crystal & system & theory & remark & result \\
\hline
gaseous GeEtCl2⁻ & singlet, anion of: dichloro(ethyl)germanium & ωB97X-D3(BJ) & - & Hirshfeld charge on Ge 0.01 e; Hirshfeld charge of the ethyl ligand -0.30 e; charge on each chlorine atom by Hirshfeld partitioning -0.36 e \\
gaseous GeOI2 & name: diiodooxogermanium & ωB97X-D3(BJ) & - & Hirshfeld charge on Ge 0.42 e; Hirshfeld charge on O -0.43 e; charge on each iodine atom by Hirshfeld partitioning 0.00 e \\
gaseous GeF(OH)3⁻ & doublet, anion of: fluorotrihydroxygermane & ωB97X-D3(BJ) & - & Hirshfeld charge on Ge 0.29 e; Hirshfeld charge on F -0.40 e; min. Hirshfeld charge, single OH ligand -0.30 e; maximum OH ligand charge (Hirshfeld) -0.28 e; spin population (Hirshfeld) of the germanium atom 0.61; spin population (Hirshfeld) of the fluorine atom 0.12 \\
gaseous GeBr2I2⁺ & doublet, cation of: dibromodiiodogermane & ωB97X-D3(BJ) & - & Hirshfeld charge on Ge 0.33 e; charge on each bromine atom by Hirshfeld partitioning 0.06 e; charge on each iodine atom by Hirshfeld partitioning 0.28 e; spin population (Hirshfeld) of the germanium atom 0.01; Hirshfeld spin population on each Br atom 0.00; Hirshfeld spin population on each I atom 0.50 \\
gaseous GeMe4 & name: tetramethylgermane & ωB97X-D3(BJ) & - & Hirshfeld charge on Ge 0.40 e; charge per CH3 ligand (Hirshfeld) -0.10 e \\
gaseous GeH2(vinyl) & name: dihydrido(vinyl)germanium & ωB97X-D3(BJ) & - & Hirshfeld charge on Ge 0.21 e; Hirshfeld atomic charge of each terminal H bound to the Ge centre -0.06 e; Hirshfeld charge on the vinyl group -0.10 e; spin population (Hirshfeld) of the germanium atom 0.76; Hirshfeld spin population per terminal H on the central Ge 0.05; Hirshfeld spin density on the vinyl ligand 0.14 \\
gaseous GeCl3(OiPr)⁻ & doublet, anion of: trichloro(isopropoxy)germane & ωB97X-D3(BJ) & - & Hirshfeld charge on Ge 0.30 e; lowest Cl Hirshfeld atomic charge -0.35 e; most positive Cl net atomic charge by Hirshfeld partitioning -0.27 e; Hirshfeld charge on the isopropoxide ligand -0.33 e; spin population (Hirshfeld) of the germanium atom 0.43; minimum Hirshfeld spin population on any Cl atom 0.09 \\
gaseous Ge(dmamp)2⁻ & doublet, rearranged, anion of: bis(1-dimethylamino-2-methyl-2-propoxo)germanium & ωB97X-D3(BJ) & the ion is at best metastable & Hirshfeld charge on Ge -0.11 e; spin population (Hirshfeld) of the germanium atom 0.77 \\
gaseous GeHBr⁻ & doublet, anion of: bromogermylene & ωB97X-D3(BJ) & - & Hirshfeld charge on Ge -0.39 e; Hirshfeld charge on H -0.17 e; Hirshfeld charge on Br -0.44 e; spin population (Hirshfeld) of the germanium atom 0.89; spin population (Hirshfeld) of the hydrogen atom 0.03; spin population (Hirshfeld) of the bromine atom 0.07 \\
gaseous GeCl3(dmp)⁺ & doublet, cation of: trichloro(3-dimethylaminopropyl)germane & ωB97X-D3(BJ) & - & Hirshfeld charge on Ge 0.42 e; lowest Cl Hirshfeld atomic charge -0.12 e; most positive Cl net atomic charge by Hirshfeld partitioning -0.08 e; Hirshfeld charge on the 3-dimethylaminopropyl ligand 0.89 e; spin population (Hirshfeld) of the germanium atom 0.00; minimum Hirshfeld spin population on any Cl atom 0.00 \\
gaseous GeH(vinyl) & name: hydrido(vinyl)germanium & ωB97X-D3(BJ) & - & Hirshfeld charge on Ge 0.22 e; Hirshfeld atomic charge of the terminal H on the Ge centre -0.11 e; Hirshfeld charge on the vinyl group -0.12 e \\
gaseous GeMe3Cl & name: chlorotrimethylgermane & ωB97X-D3(BJ) & - & Hirshfeld charge on Ge 0.42 e; charge per CH3 ligand (Hirshfeld) -0.07 e; Hirshfeld charge on Cl -0.23 e \\